r2SCAN predicts that Ga11Hg7Ge7P25 (P1) has a volume per atom of 21.4 Å³ per atom.

HSE06 gives cristobalite-like GeSe2 (I-42d) a calculated band gap of 2.37 eV. In the lab, GeSe2 (amorphous) shows an optical gap of 2.18 eV (298 K, Tauc gap).

PBE predicts that AlZn2Si2N5 (C2221) has a calculated band gap of 3.09 eV.

r2SCAN gives WLiO3 (R3c) an enthalpy of formation of -2.28 eV atom⁻¹.

r2SCAN+U gives NiHAsO4·H2O (Cmc21) an enthalpy of formation of -1.27 eV atom⁻¹.

r2SCAN predicts that CrFeCu2S4 (I-4) has a density ρ of 4.17 g/cc, a cohesive energy of the solid of 4.02 eV atom⁻¹ and a D(EF) of 0.40 per eV per atom.

HSEsol gives PrKSiS4 (P21) a density ρ of 3.15 g/cc and a decomposition energy (negative if stable) of -51 meV per atom. Experimentally, PrKSiS4 (monoclinic) has a density of 3.161 g/cm³ (single crystal, X-ray density).

PBEsol+DMFT at 600 K predicts that Li2YRh3O8 (R-3m) (double counting: following, kelvin: 600) has a minimum of the magnetic-ion character at the VBM and at the CBM (DMFT, 0 if gapless or if the gap is set by a wide band) of 0.0 %.

r2SCAN+U fit to orders predicts that Fe2MnGeO6 (R3) (transition: Curie) has a mean-field estimate of the Curie point from Jij fitted to spin-configuration energies of 586 K, a Curie–Weiss temperature ΘCW from exchange parameters fitted to magnetic orderings of -696 K and a magnon bandwidth W from a fit to the energies of magnetic configurations of 89 meV.

r2SCAN gives Ta3Ni3SiB2 (P-62m) a net spin moment of 0.00 μ_B/atom.

HSE06 gives AuTlTe3 (C2/c) a calculated minimum direct band gap of 1.34 eV.

PBE gives Ni3CoCe2 (R-3m) a volume per atom of 15.3 Å³ per atom.